First-principles data

Crystal & Space group & Theory & Formation energy [eV/atom] & experiment \\
\hline
Ca2BiSbO6 & No. 12 & LAK & -2.31 & - \\
GeBi2Te4 & No. 119 & PBEsol & -0.05 & GeBi2Te4 (R-3m): formation enthalpy = -114 kJ/mol \\
ordered Zn0.8Cd0.2S0.8Te0.2 & No. 87 & SG4 & -0.38 & - \\
TiWNi2Si4 & No. 10 & PBEsol & -0.42 & - \\